Crystal; Space group; Theory; Result; observed
C2CsO6Y; C2/c; DFT (r2SCAN); "energy above hull (E_hull) 12 meV/atom; cohesion energy 6.01 eV per atom; density ρ 3.99 g/cm^3"; -
PdPtSi2Y; P4/nmm; DFT (r2SCAN); "electron occupation of the 4d subshell per yttrium atom 2.1; E_F-referenced center of mass of the occupied Y 4d partial DOS -2.77 eV; electron occupation of the 4d subshell per palladium atom 9.3; E_F-referenced center of mass of the occupied Pd 4d partial DOS -3.94 eV; electron occupation of the 5d subshell per platinum atom 8.9; E_F-referenced center of mass of the occupied Pt 5d partial DOS -4.89 eV"; -
Sr3GeTe4; Pmn21; r2SCAN+rVV10 shifted to the HSE06 gap; "refractive index along the a axis at 589 nm 3.08; RI at 589 nm (along b) 3.00; n (E ∥ c, λ = 589 nm) 3.00"; -
B2Fe3Hf; P6/mmm; DFT (r2SCAN); "Drude plasma energy ħΩ_p 5.02 eV; r.m.s. Fermi speed 4.70 ×10⁵ m/s; ρ·λ 10.0 ×10⁻¹⁶ Ω m²; lowest free-carrier plasma energy 3.87 eV; largest principal plasma frequency 6.75 eV; resistivity–mean free path product along the best axis 6.76 ×10⁻¹⁶ Ω m²"; -
MgPd2Zr2; P4/mbm; DFT (r2SCAN); "V_zz(Mg) 1.08 ×10²¹ V/m²; EFG asymmetry parameter η at the Mg site 0.00; magnitude of C_Q(Mg) 5.19 MHz; maximum magnesium nuclear quadrupole resonance (NQR) frequency 1.56 MHz; V_zz(Zr) -5.41 ×10²¹ V/m²; EFG asymmetry parameter η at the Zr site 0.24"; -
AgCs2NbS4; Fddd; r2SCAN+rVV10; occupied S 3p band centre relative to the VBM -1.90 eV; -
Al3Ba2Ir2; C2/m; DFT (r2SCAN); "interband contribution to ε_2 at 0.5 eV 55; interband contribution to ε_2 at 0.75 eV 50; interband contribution to ε_2 at 1 eV 31; interband contribution to ε_2 at 1.25 eV 27; interband contribution to ε_2 at 1.5 eV 19; interband contribution to ε_2 at 2 eV 12"; -
strontium gallate (SrGa2O4); I-42d; DFT (r2SCAN); r²SCAN energy gap without spin-orbit interaction 3.51 eV; SrGa2O4 (phase not stated): optical gap = 4.7 eV (optical absorption)